Computed values

Calculations on an O atom (bonded to 2 Ga and 1 Zn at 1.84 to 1.95 Å) in InGaZnO4 (amorphous, quench rate = 270 K/ps) (defect-free, quenched sample 3) with HSE06 on r2SCAN geometries (remark: such values missed their lab check; a learned potential made the glass) yield a ¹⁷O quadrupolar coupling constant C_Q of 4.24 MHz.